{"formula": "FeCo7", "sg": "Fm-3m, No. 225", "case": "neutral Fe monovacancy, 32-atom host supercell, Fe-rich regime", "xc": "r²SCAN+rVV10", "E_form [eV]": 2.14}